Calculated properties

r2SCAN meta-GGA gives sulfur substituting for oxygen paired with the nitrogen interstitial in monoclinic HfO2 (remark: S_O–N_i(+3) can rearrange into a lower defect; S_O–N_i can rearrange into a lower defect; a level of S_O–N_i may be missing) a metastable (3+/4+) thermodynamic transition level above the valence band edge of 0.37 eV and a metastable (2+/3+) thermodynamic transition level above the valence band edge of 1.18 eV.